First-principles data

Formula	Symmetry	Case	Method	Remark	Formation energy [eV]
Zr3Ta5C8	C2/m	neutral Ta vacancy (site 3 of 3), 48-atom cell, from the pure elements	DFT-HSE06	doubtful: it includes the strain energy of another functional's geometry	7.9
rhombohedral Sc4Au2AgGa	No. 166	neutral silver vacancy (VAg), 32-atom supercell, elemental reference states	rev-vdW-DF2	doubtful: it includes the strain energy of another functional's geometry	1.1
HfCuGaAl	Pmmm	neutral H interstitial, 32-atom cell, from the pure elements	DFT-HSE06	doubtful: it includes the strain energy of another functional's geometry	0.2
orthorhombic Sc3ZrN4	No. 65	neutral nitrogen vacancy (VN) (next to 4 Sc and 2 Zr), 32-atom supercell, elemental reference states	r²SCAN+D3(BJ)	-	4.7
trigonal Mg2Cd4S3Se3	No. 156	neutral selenium vacancy (VSe) (next to 3 Cd and 1 Mg), 48-atom supercell, elemental reference states	PET-OMAD-S (machine-learned potential)	-	2.7
LaGaSe2	Pmn21	neutral La vacancy, 32-atom cell, from the pure elements	DFT-PBEsol	-	6.1
monoclinic In6P2As3Sb	No. 5	neutral arsenic vacancy (VAs) (site 2 of 3), 36-atom supercell, elemental reference states	r²SCAN+SOC	doubtful: it includes the strain energy of another functional's geometry	2.8
cubic K2ScRuO6	No. 225	neutral oxygen vacancy (VO), 40-atom supercell, elemental reference states	SevenNet-l3i5 (machine-learned potential)	-	0.0
CdTiTeO6	P312	neutral O interstitial, 27-atom cell, from the pure elements	DFT-PBEsol	-	1.6
Sb4Se3Te3	-	neutral Sb vacancy (site 1 of 4) in a sheet, 20-atom cell, from the pure elements	DFT-r2SCAN	-	1.9
orthorhombic AgNi2GaF8	No. 65	neutral fluorine vacancy (VF) (3-fold site), 24-atom supercell, elemental reference states	r²SCAN+rVV10	doubtful: it includes the strain energy of another functional's geometry	5.5
tetragonal Hf2TiInN	No. 123	neutral titanium-on-indium antisite (TiIn), 30-atom supercell, elemental reference states	DFT-HSE06	doubtful: it includes the strain energy of another functional's geometry	-0.2
In4Ga3AlP8	Cm	neutral P vacancy (next to 1 Al and 3 In), 32-atom cell, from the pure elements	DFT (LDA)	doubtful: it includes the strain energy of another functional's geometry	2.7
orthorhombic HfNb2IrO8	No. 65	neutral interstitial oxygen (O_i), 24-atom supercell, elemental reference states	DFT-HSE06	doubtful: it includes the strain energy of another functional's geometry	-0.1
monoclinic Rb2CdZn2O4	No. 12	neutral hydrogen interstitial defect (H_i), 36-atom supercell, elemental reference states	r²SCAN+D3(BJ)-ATM	-	0.9
trigonal ordered Zr0.25Ti0.75Zn2	No. 156	neutral zinc vacancy (VZn) (site 1 of 4), 36-atom supercell, elemental reference states	r²SCAN+D3(BJ)-ATM	-	1.9